## cubic K2PtBr6 in Fm-3m
GGA-PBE results
computed energy band gap: 1.08 eV

## MgSnC2N4 in C2/m
GGA-PBE results
computed energy band gap: 0.52 eV

## CdI2-type MgI2 in P-3m1, [1-100], [11-20] shear strain component = +3.38%
HSE06@PBE results
computed energy band gap: 4.29 eV

## intermetallic WMoIrAg in Pmm2, lattice parameters set to WMoIrCu values
RPBE results
computed energy band gap: 0.00 eV